[r2SCAN] CoC2N4H2 (space group Pnnm): one-dimensional r.m.s. amplitude of vibration of cobalt atoms at 298 K = 0.106 Å, one-dimensional r.m.s. amplitude of vibration of carbon atoms at 298 K = 0.109 Å, one-dimensional r.m.s. amplitude of vibration of nitrogen atoms at 298 K = 0.122 Å, one-dimensional r.m.s. amplitude of vibration of hydrogen atoms at 298 K = 0.173 Å
[r2SCAN] Rb4SnO4 (space group P-1): one-dimensional r.m.s. amplitude of vibration of rubidium atoms at 298 K = 0.147 Å, one-dimensional r.m.s. amplitude of vibration of tin atoms at 298 K = 0.106 Å, one-dimensional r.m.s. amplitude of vibration of oxygen atoms at 298 K = 0.147 Å
[r2SCAN] ZnScGaO4 (space group Imma): one-dimensional r.m.s. amplitude of vibration of zinc atoms at 298 K = 0.075 Å, one-dimensional r.m.s. amplitude of vibration of scandium atoms at 298 K = 0.069 Å, one-dimensional r.m.s. amplitude of vibration of gallium atoms at 298 K = 0.066 Å, one-dimensional r.m.s. amplitude of vibration of oxygen atoms at 298 K = 0.070 Å
[r2SCAN] Sc3GaO (space group Pm-3m): one-dimensional r.m.s. amplitude of vibration of scandium atoms at 298 K = 0.083 Å, one-dimensional r.m.s. amplitude of vibration of gallium atoms at 298 K = 0.081 Å, one-dimensional r.m.s. amplitude of vibration of oxygen atoms at 298 K = 0.070 Å
[r2SCAN] Ti4GeN3 (space group P63/mmc): one-dimensional r.m.s. amplitude of vibration of titanium atoms at 298 K = 0.057 Å, one-dimensional r.m.s. amplitude of vibration of germanium atoms at 298 K = 0.081 Å, one-dimensional r.m.s. amplitude of vibration of nitrogen atoms at 298 K = 0.059 Å
[r²SCAN+U] KTl2UI6 (space group R3): one-dimensional r.m.s. amplitude of vibration of potassium atoms at 298 K = 0.239 Å, one-dimensional r.m.s. amplitude of vibration of thallium atoms at 298 K = 0.251 Å, one-dimensional r.m.s. amplitude of vibration of uranium atoms at 298 K = 0.191 Å, one-dimensional r.m.s. amplitude of vibration of iodine atoms at 298 K = 0.257 Å
[r2SCAN] AlVO4 (space group P-1): one-dimensional r.m.s. amplitude of vibration of aluminum atoms at 298 K = 0.067 Å, one-dimensional r.m.s. amplitude of vibration of vanadium atoms at 298 K = 0.062 Å, one-dimensional r.m.s. amplitude of vibration of oxygen atoms at 298 K = 0.087 Å
[r²SCAN+rVV10] Sr5As2P6 (space group C2/m): one-dimensional r.m.s. amplitude of vibration of strontium atoms at 298 K = 0.101 Å, one-dimensional r.m.s. amplitude of vibration of arsenic atoms at 298 K = 0.095 Å, one-dimensional r.m.s. amplitude of vibration of phosphorus atoms at 298 K = 0.088 Å
[r2SCAN] TbNi2Ge2 (space group I4/mmm): one-dimensional r.m.s. amplitude of vibration of terbium atoms at 298 K = 0.079 Å, one-dimensional r.m.s. amplitude of vibration of nickel atoms at 298 K = 0.096 Å, one-dimensional r.m.s. amplitude of vibration of germanium atoms at 298 K = 0.085 Å
[r2SCAN] BaB6 (space group Pm-3m): one-dimensional r.m.s. amplitude of vibration of barium atoms at 298 K = 0.065 Å, one-dimensional r.m.s. amplitude of vibration of boron atoms at 298 K = 0.062 Å
[r2SCAN] SrIrO4 (space group Pbcm): one-dimensional r.m.s. amplitude of vibration of strontium atoms at 298 K = 0.083 Å, one-dimensional r.m.s. amplitude of vibration of iridium atoms at 298 K = 0.056 Å, one-dimensional r.m.s. amplitude of vibration of oxygen atoms at 298 K = 0.084 Å
[r²SCAN+rVV10] CuAu-ordered CuInTe2: one-dimensional r.m.s. amplitude of vibration of copper atoms at 298 K = 0.138 Å, one-dimensional r.m.s. amplitude of vibration of indium atoms at 298 K = 0.119 Å, one-dimensional r.m.s. amplitude of vibration of tellurium atoms at 298 K = 0.111 Å